crystal & system & method & remark & result \\
\hline
hydroxylated m-HfO$_2$($\bar{1}$11) with 2.3 terminal OH, 2.3 bridging OH and 2.3 H$_2$O per nm² & N atom (in C6H18N3Sn; bonded to 2 C and Sn) of the adsorbed product of the step O-H* + Sn(NMe2)4 → O-Sn(NMe2)3* + HNMe2, at a coverage of 0.76/nm² & r2SCAN on r2SCAN+rVV10 geometries & the product may have lower forms & ground-state q$_{Bader}$(N) -1.27 e; QTAIM charge of N in the presence of the core hole, including the hole's charge -1.19 e; change in adsorbate Bader electron population from the ground state to the core-hole state (overestimates electron transfer) 0.18 \\
AlN & Zn–vacancy complex (ZnAl–VN), charge state -2 & r²SCAN & leaves out electrons in basins with no nucleus & N Bader charge averaged over 2 atoms located 3.1 Å from the center of the defect -2.41 e; Al Bader charge averaged over 2 atoms located 3.2 Å from the center of the defect 2.41 e; Bader charge of one Al atom 3.3 Å from the defect center 2.41 e; N Bader charge averaged over 2 atoms located 3.4 Å from the center of the defect -2.44 e; N Bader charge averaged over 2 atoms located 3.5 Å from the center of the defect -2.42 e \\
Ru(0001), with a full layer of H in fcc hollows & N atom (in C12H33HfN4, which has no bond to the surface; bonded to H, 2 C and Hf) of reacted Hf(NEtMe)4 (turned into C12H33HfN4 (with H from the slab, with no bond to the surface)), coverage 0.63 per nm² & r2SCAN on r2SCAN+rVV10 geometries & other products may be lower & ground-state q$_{Bader}$(N) -1.23 e \\